Computed values

| Formula | Symmetry | Method | Mean bond length at the Co site for 10-fold coordination [Å] | Mean bond length at the Ru site for 10-fold coordination [Å] |
|---|---|---|---|---|
| AlCoNb2Ru | C2/c | r2SCAN meta-GGA | 2.630 | 2.654 |